Computed values

With HSE06, we obtain for a neutral Sb interstitial in Ga6PSb5 (space group Pmm2) (24-atom cell, from the pure elements) (remark: doubtful: it includes the strain energy of another functional's geometry) a formation energy E_f of 3.68 eV.
Calculations on the neutral v_{Pt} defect (next to 8 Pd and 4 Pt) in AuPd4Pt3 (space group C2/m, no. 12) (32-atom supercell, referenced to the pure elements) with r²SCAN+SOC (remark: doubtful: it includes the strain energy of another functional's geometry) yield a formation energy E_f of 1.33 eV.
Calculations on the neutral Th_{Os} defect in OsThSi3 (space group I4mm, no. 107) (25-atom supercell, referenced to the pure elements) with PBEsol yield a formation energy E_f of 5.41 eV.
Calculations on the neutral v_{Pd} defect (site 2 of 5) in ZnPd14Sc (space group P4/mmm, no. 123) (32-atom supercell, referenced to the pure elements) with r2SCAN yield a formation energy E_f of 1.04 eV.
Calculations on a neutral Ni vacancy (site 5 of 5) in VNi14Ga (space group P4/mmm) (32-atom cell, from the pure elements) with PBEsol yield a formation energy E_f of 1.72 eV.
Calculations on a neutral Se vacancy (next to 2 Hg and 2 Zn) in HgZnSeTe (space group P1) (32-atom cell, from the pure elements) with PBEsol yield a formation energy E_f of 2.10 eV.
Calculations on a neutral Hg vacancy (site 1 of 2) in Hg2ZnSe3 (space group P3m1) (24-atom cell, from the pure elements) with LDA (remark: doubtful) yield a formation energy E_f of 1.78 eV.
Calculations on the neutral v_{Cu} defect (4-fold site) in Al2Cu2Ca (space group I4/mmm, no. 139) (30-atom supercell, referenced to the pure elements) with vdW-DF2 (remark: doubtful: it includes the strain energy of another functional's geometry) yield a formation energy E_f of 0.28 eV.
With PBEsol, we obtain for the neutral v_{C} defect in Ga2Ru2YC (space group P4/mmm, no. 123) (24-atom supercell, referenced to the pure elements) a formation energy E_f of -0.47 eV.
Calculations on a neutral Sr vacancy (site 2 of 2) in Sr3HfAl2O9 (space group P-3m1) (45-atom cell, from the pure elements) with BEEF-vdW (remark: doubtful: it includes the strain energy of another functional's geometry) yield a formation energy E_f of 8.73 eV.
Calculations on a neutral Ag vacancy (site 3 of 3) in YAg9Bi2 (space group P-1) (36-atom cell, from the pure elements) with vdW-DF2 (remark: doubtful: it includes the strain energy of another functional's geometry) yield a formation energy E_f of -0.47 eV.
Calculations on the neutral v_{Sb} defect in α-sodium thioantimonate (32-atom supercell, referenced to the pure elements) with PBEsol yield a formation energy E_f of 5.62 eV.
With r2SCAN, we obtain for a neutral Sr vacancy in SrRh4Si3 (space group P4/mmm) (32-atom cell, from the pure elements) a formation energy E_f of 3.63 eV.
Calculations on the neutral H_{i} defect in TaHf5C2 (space group P3m1, no. 156) (32-atom supercell, referenced to the pure elements) with SevenNet-l3i5 (machine-learned potential) yield a formation energy E_f of -0.88 eV.
With SevenNet-0 (machine-learned potential), we obtain for the neutral v_{Mo} defect in PtCrMo2N (space group P4/mmm, no. 123) (30-atom supercell, referenced to the pure elements) a formation energy E_f of 1.32 eV.
With SevenNet-0 (machine-learned potential), we obtain for the neutral v_{Ta} defect in NiCo2Ta (space group P4/mmm, no. 123) (32-atom supercell, referenced to the pure elements) a formation energy E_f of 2.85 eV.